First-principles data

Calculations on HfCl4 adsorbed on a full inhibitor layer of (dimethylamino)trimethylsilane (bound by SiMe3(NMe2) → SiC5H14N* + ½ H2; 2.0 per nm²) on clean Rh(111) (0.99 nm² supercell) with r2SCAN+rVV10 (remark: it binds more strongly between the inhibitors; r2SCAN+rVV10's magnetism here may be an artefact) yield a shortest distance from the molecule's Cl to the surface's Rh of 3.14 Å, a height of the precursor's Hf above the undisturbed layer's top heavy atom of 0.4 Å and a net Bader charge of the adsorbed molecule of -0.07 e.